Calculated properties

| Crystal | Symmetry | System | Theory | Remark | Result |
|---|---|---|---|---|---|
| H-free amorphous silicon oxycarbide (9% C) with one extra Ni atom | - | Fermi level at mid-gap | r2SCAN+rVV10 on r2SCAN geometries | not checked against measurements; the glass is a bond-switching model | most stable charge state 0.00 e |
| surface site with coordination number 5 on α-AlF<sub>3</sub>(01-12) | - | ligand transfer F* + TiCl4 → Cl* + TiFCl3, which hands Cl to a top Al atom (originally bonded to 5 F; already with 1 Cl in place of as many F), 1.92 nm² cell | ωB97M-V//r2SCAN+rVV10 | r2SCAN+rVV10 missed its lab check on barriers; a higher saddle may lie on the way; no saddle was found; other bonds change too; the barrier may be largely the molecule's release from another site; the ligand ends on another atom | overall activation barrier including product desorption (maximum energy increase from any state to a subsequent one) 1.65 eV |
| rutile SnO<sub>2</sub> | P4<sub>2</sub>/mnm | Zn-for-Sn substitution, charge 0, spin 1, about C2v symmetry, nucleus: Sn with 6 O at 1.99 to 2.16 Å, 2.16 Å from the atom with the most spin, mean of 2 alike | DD-PBE0 on HSE06 geometries | a lower, rearranged state exists | atomic spin population (Voronoi partitioning) -0.006 electrons |
| initially bare Al(100), then modified (added F: 18.9 per nm²) | - | recoil ejection of F from the surface, kick along the outward normal to the F atom, which has 1 F-Al bond to the surface and lies 0.01 Å below the highest atom, 1.27 nm² cell at 0 K | r2SCAN molecular dynamics | this method missed its lab check on differences between elements' cohesive energies | min. recoil energy required for ejection 8.92 eV; recoil-threshold to frozen-atom-removal energy ratio 1.24 |
| amorphous In-Ga-Zn oxide (In:Ga:Zn = 1:1:2) | - | In atom (bonded to 5 O; 2.74 Å from the defect) at an O vacancy (charge 0; the missing O was bonded to 1 In and 2 Zn; nearest metals Zn at 1.9 Å, Zn at 2.0 Å, Ga at 2.7 Å, In at 2.7 Å and Zn at 3.5 Å) | HSE06 on r2SCAN geometries | such values missed their lab check, which had only other elements; a learned potential made the glass | C_Q (e²qQ/h) of ¹¹⁵In 301 MHz |
| substitutional Si at the Ti site of the Σ5 (210)[001] CSL symmetric tilt boundary in rock-salt TiN | - | one solute atom per 0.80 nm² | GGA-PBEsol | not checked against measurements | solute-induced change in the work of separation per solute atom in the Rice-Wang model, lowest-energy site on either fracture surface (negative = embrittling) -0.53 eV |
| m-HfO<sub>2</sub> | - | complex of a Nb-for-Hf substitution and a C-for-O substitution, charge -2, spin 1/2, on the O site with 4 Hf at a mean 2.20 Å, about C1 symmetry, nucleus: O with 3 Hf at 2.12 to 2.14 Å and 1 Nb at 2.36 Å, 2.36 Å from the atom with the most spin | HSE06 | - | smallest-magnitude principal value of the ¹⁷O hyperfine tensor -4.04 MHz; ¹⁷O HFC principal value A<sub>ii</sub> (second largest in magnitude) -5.32 MHz; principal component of A(¹⁷O) with the largest absolute value -11.0 MHz; core spin-polarisation contribution to A<sub>iso</sub>(¹⁷O) 0.75 MHz |
| reactant complex of the gas-phase abstraction Si(CH3)3(N(CH3)2) + Br → Si(CH3)3(N(CH2)(CH3)) + HBr | - | doublet | ωB97X-D3(BJ) | - | C–H separation for the bond that undergoes scission in the reaction 1.10 Å; carbon-hydrogen bond order from Mayer analysis for the bond that the reaction breaks 0.95; Br-H bond distance (bond that forms during the reaction) 3.12 Å; Mayer bond order for the bromine–hydrogen bond established in the course of the reaction 0.00 |
| GaSb | F-43m | in uniaxial strain normal to (100), lateral lattice held | r²SCAN | - | volume change at 18% tensile strain 18.0 %; volume change at 21% tensile strain 21.0 %; volume change at 24% tensile strain 24.0 %; volume change at 27% tensile strain 27.0 %; volume change at 30% tensile strain 30.0 %; volume change at 33% tensile strain 33.0 % |
| amorphous GeSe2 | - | reaction Ge-Se + HBr → Ge-Br + H-Se of one molecule with one Ge-Se bond, at one 2.65 Å bond picked as typical, with the attacked Ge bonded to 3 Se, and the leaving Se to 3 Ge at angles of 97° and 105° to the bond, with the molecule beside it, before it reacts | r2SCAN+rVV10 | a learned potential made the glass | net atomic charge on the attacked Ge (Bader) 0.67 e; net atomic charge of the leaving Se from Bader analysis -0.54 e; q<sub>Bader</sub>(Br of the molecule) -0.20 e; partial charge (Bader) on the transferred H 0.16 e |
| gas-phase dissociative ionization e⁻ + AlCl2(StBu) → AlCl2 + StBu⁺ (rearranged) + 2 e⁻ | - | - | CCSD(T)//ωB97X-D3(BJ) | not checked against measurements | thermochemical threshold at 0 K 10.34 eV |
| amorphous In-Ga-Zn oxide (In:Ga:Zn = 10:1:1) | - | O atom (neighbours Ga at 1.88 Å (which has 4 O), In at 2.17 Å (5 O), Zn at 2.25 Å (4 O), In at 2.33 Å (6 O); 2.38 Å from the defect) at an O vacancy holding one H (charge +1; as H on metal; the missing O was bonded to 2 Ga and 1 Zn; nearest metals Ga at 1.8 Å, Zn at 1.9 Å, Ga at 2.8 Å, Ga at 3.2 Å and In at 3.5 Å) | LAK ΔSCF on r2SCAN geometries | not checked against measurements; a learned potential made the glass; without the cell's charged background, about 0.2 eV higher per unit of positive charge | core-electron binding energy shift ΔCEBE of O 1s from the O mean in the defect-free film 0.63 eV |
| diamond cubic Si | Fd-3m | complex of Pt at a substitutional site and C at a substitutional site, net spin 0 μB at charge 0 and 1 μB at charge -1 | DD-r2SCAN | - | offset ΔQ of the potential energy curve minima for charge states 0 and -1 1.36 amu^½ Å; max. atomic displacement, 0/-1 0.08 Å |
| Ru<sub>2</sub>Al<sub>3</sub> | I4/mmm | Cu-for-Ru substitution | PBEsol on r2SCAN geometries | not checked against measurements | heat of solution of copper (references: bulk Cu and bulk Ru) 1.07 eV |
| a free-standing (0001) film of 7 cation layers cut from α (corundum, R-3c) Al2O3 | - | indexed on a 4.8 × 4.8 × 13.0 Å cell, 2×2 cell, bare, doped with 2 Ca for Al and 1 O vacancy per 78 Å² cell, dopants in the outermost cation layer | one-shot HSE06 on r2SCAN+rVV10 orbitals and geometries | not checked against measurements | solution energy (taking up rock-salt CaO and giving off corundum) 0.197 eV per Ca |
| amorphous Ga-Zn oxide (Ga:Zn = 1:5) | - | Zn atom (bonded to 4 O; 3.87 Å from the defect) at an O vacancy (charge 0; the missing O was bonded to 1 Ga and 3 Zn; nearest metals Zn at 1.4 Å, Zn at 1.8 Å, Zn at 1.9 Å, Ga at 3.0 Å and Zn at 3.4 Å) | LAK on r2SCAN geometries | such values missed their lab check; a learned potential made the glass; includes a lasting rearrangement of the glass | ⁶⁷Zn quadrupolar coupling constant C_Q -19.0 MHz |
| ordered Hf<sub>0.5</sub>Zr<sub>0.5</sub>O<sub>2</sub> | Pc | complex of a W-for-Hf substitution and a F-for-O substitution, polar orthorhombic phase, Hf and Zr in alternate (001) planes, charge -1, spin 1, on the O site with 2 Hf and 1 Zr at a mean 2.11 Å, about C1 symmetry, nucleus: Zr with 7 O at 2.07 to 2.34 Å and 1 W at 2.81 Å, 2.81 Å from the atom with the most spin | HSE06 | hardly checked against measurements for such a metal; the isotropic part is numerically unsure by about 3 MHz; the isotropic part lacks core polarization | zirconium-91 principal hyperfine coupling (smallest in magnitude) -0.28 MHz; ⁹¹Zr principal hyperfine coupling constant of intermediate magnitude -2.37 MHz; ⁹¹Zr principal hyperfine coupling constant of largest magnitude 4.17 MHz |
| h-BN | P63/mmc | Si on B's site next to a vacancy of N, at the measured lattice, charge -2, atom: B with 2 N at 1.43 to 1.48 Å and 1 Si at 1.94 Å, 1.9 Å from the defect | PBEsol ΔSCF on r2SCAN geometries | such values missed their lab check, which had only other elements | binding-energy shift of the B 1s photoemission peak from its position in the defect-free material -3.90 eV |
| Al<sub>3</sub>Hf | I4/mmm | 0.2 at.% excess Al, D022 structure | PBEsol + dilute-defect thermodynamics | the same calculation in r2SCAN missed its lab check on diffusion in compounds | effective activation energy of Al vacancy diffusion along the c axis at 300 °C (formation + migration) 3.88 eV; E<sub>a</sub> = E<sub>f</sub> + E<sub>m</sub> for diffusion along [001] mediated by Al antisite-vacancy pairs at 300 °C, effective value 4.71 eV; E<sub>a</sub> = E<sub>f</sub> + E<sub>m</sub> for diffusion along [001] mediated by Hf antisite-vacancy pairs at 300 °C, effective value 7.06 eV; apparent activation energy for diffusion parallel to c by the Al interstitial mechanism at 300 °C, formation and migration energies combined 1.98 eV |
| indium zinc oxide (amorphous, 2 In per 1 Zn) | - | O atom (bonded to 1 In and 3 Zn; 3.86 Å from the defect) at interstitial H (charge -1; as a hydroxyl; nearest metals In at 2.4 Å, In at 2.5 Å, Zn at 2.6 Å, In at 2.7 Å and In at 2.8 Å) | LAK on r2SCAN geometries | such values missed their lab check; a learned potential made the glass; it may ionize in a larger cell; metals trap two of the electrons, and in HSE06 such forms are almost never as stable as charge +1; includes a lasting rearrangement of the glass | ¹⁷O quadrupole coupling constant (C_Q) 2.32 MHz |
| the gas-phase ligand exchange TaH2(CH3)Cl2 + AlH3 → TaH3Cl2 + AlH2(CH3) | - | - | collision-limit rate theory on r2SCAN-D4//ωB97X-D3(BJ) | not checked against measurements; no saddle was found, and the real rate may be far lower; the pair may be trapped as a complex | log10 of the upper-bound bimolecular rate constant in cm³/(molecule·s) at 100 °C (high-pressure limit) -9.4; log10 of the upper-bound bimolecular rate constant in cm³/(molecule·s) at 200 °C (high-pressure limit) -9.4; log10 of the upper-bound bimolecular rate constant in cm³/(molecule·s) at 300 °C (high-pressure limit) -9.3; log10 of the upper-bound bimolecular rate constant in cm³/(molecule·s) at 400 °C (high-pressure limit) -9.3 |
| a free-standing (001) film of 6 cation layers cut from antipolar orthorhombic (Pbca) Hf0.5Zr0.5O2 | - | indexed on a 10.0 × 5.2 × 5.1 Å cell, Hf and Zr in alternate planes, bare, doped with 1 Ge for Hf per 53 Å² cell, dopants in the outermost cation layer | r2SCAN+rVV10 | this method missed its lab check | Ge segregation energy relative to the film center, negative when favorable -1.209 eV per Ge |
| near-interface V_O, a-Al<sub>2</sub>O<sub>3</sub> on bixbyite In<sub>2</sub>O<sub>3</sub>(001) | - | 1.1 Å into the amorphous Al2O3 from interface 2, at a site bonded to 3 Al + 1 In, Fermi level at the VBM of bixbyite In2O3, against O2 molecules | HSE06 | one site in one model; not checked against measurements | formation energy, charge state 0 5.29 eV |
| the aqueous cleavage of the Zr-O bond of Zr(OH)3-OZr(OH)3 (a cluster model of ZrO2) by HF2⁻ | - | 1 further explicit water, etchant at 1 mol/L, a path on which the metal first binds the new group | LC-ωPBE-D3(BJ)/SMD//B3LYP-D4 | this method missed its lab check; includes the metal's uptake of water; the metal may hold too few waters; with so few waters the separated reactants lie too high, so the etchant seems too reactive; forms with a further bridge, which can be much lower, were left out | Gibbs energy ΔG at 25 °C of the third intermediate referenced to the separated reactants (uncleaved bond, new ligand other than water at the metal centre) -114.4 kJ/mol; relative Gibbs energy of the post-reaction complex (25 °C, separated reactants as zero) -67.2 kJ/mol |